Simulation summary

bond-breaking step that turns adsorbed PH2 into adsorbed PH plus hydrogen adatom on Co/Si-terminated CoSi2(110) by harmonic transition-state theory on RPBE//rev-vdW-DF2 -> log10 of the forward rate constant in s⁻¹ at 200 °C 9.7, log10 of the forward rate constant in s⁻¹ at 300 °C 10.3, log10 of the forward rate constant in s⁻¹ at 400 °C 10.8, log10 of the reverse rate constant in s⁻¹ at 300 °C, per site at unit coverages 10.4
gas-phase reaction TaCl2F3 + HCl → TaCl3F2 + HF by ωB97X-D3(BJ) -> activation entropy ΔS‡ at 298 K and 1 bar for the singlet pathway from isolated reactants -151.3 J/(mol K), zero-point vibrational energy contribution to the enthalpy of activation from separated reactants along the singlet path 1.0 kJ mol⁻¹
elementary step CH3OH* → CH3O* + H* on (CH3)3CN-covered Mo(110) with 2.9 preadsorbed (CH3)3CN per nm², 1.75 nm² cell by harmonic transition-state theory on rev-vdW-DF2 (remark: this method missed its lab check on clean surfaces' barriers; any barrier to entering the layer is left out) -> common logarithm of the reaction probability per surface collision from the gas phase at 300 °C, layer blocking not included -0.7
(0001)-oriented wurtzite Al0.67Sc0.33N between shorted (111)-oriented platinum electrodes, 8 cation planes thick, ordered alloy with zigzag chains of the rarer cation, fcc Pt strained to fit the film, abrupt single-domain model, polarized from bottom to top, with one N vacancy in the layer of cation plane 5 from the bottom, one per 55 Å², neutral cell, planes counted from the interface that the polarization points away from by r²SCAN+rVV10 (remark: not checked against measurements) -> out-of-plane polar off-centering of cations relative to anions in cation plane 1 0.39 angstrom, out-of-plane polar off-centering of cations relative to anions in cation plane 2 0.46 angstrom, out-of-plane polar off-centering of cations relative to anions in cation plane 3 0.46 angstrom, out-of-plane polar off-centering of cations relative to anions in cation plane 4 0.45 angstrom, out-of-plane polar off-centering of cations relative to anions in cation plane 5 0.51 angstrom, out-of-plane polar off-centering of cations relative to anions in cation plane 6 0.55 angstrom
reaction Mo(C6H6)2* → Mo(C6H6)* + C6H6* on Si-terminated tetragonal MoSi2(112) precovered with 6.1 Cl per nm², 1.65 nm² cell by r²SCAN+rVV10//rev-vdW-DF2 (remark: the same calculation in rev-vdW-DF2 missed its lab check on clean surfaces' barriers; the surface itself rearranges; includes a transfer of charge that depends on the cell, and is probably overstated; the barrier may be too high, as the path starts above the reactants' lowest state; the layer rearranges into a higher form than its reference, and a lower one may exist; the search may have missed a lower arrangement of the layer; may include a further rebuilding of the surface; only an estimate, as no saddle converged) -> activation barrier relative to the adsorbed reactant 2.44 eV
pair of neutral Re and Tl atoms in vacuum, lowest electronic state found, spin-unrestricted by scalar-relativistic r²SCAN -> ⟨S²⟩ value at R = 1 Å 2.01, ⟨S²⟩ value at R = 1.1 Å 2.01, ⟨S²⟩ value at R = 1.2 Å 2.01, ⟨S²⟩ value at R = 1.3 Å 2.01, ⟨S²⟩ value at R = 1.4 Å 2.21, ⟨S²⟩ value at R = 1.5 Å 2.13
indium gallium oxide (amorphous, 3 In per 1 Ga), O atom (bonded to 3 In; 3.42 Å from the defect) at an O vacancy holding one H (charge +1; as H on metal; the missing O was bonded to 3 In; nearest metals In at 2.2 Å, In at 2.5 Å, In at 2.6 Å, In at 2.8 Å and Ga at 3.0 Å) by LAK on r²SCAN geometries (remark: such values missed their lab check; a learned potential made the glass) -> nuclear quadrupole coupling constant C_Q of ¹⁷O 4.14 MHz
quartz (silicon(IV) oxide) (space group P3221, #154), tin–hafnium defect pair (Sn_Si–Hf_Si), charge +1, spin 1/2, about C1 symmetry, nucleus: Si with 4 O at 1.59 to 1.63 Å, 3.71 Å from the atom with the most spin, mean of 2 alike by DD-PBE0 on HSE06 geometries -> integrated spin magnetization in the atom's Voronoi volume 0.000 electrons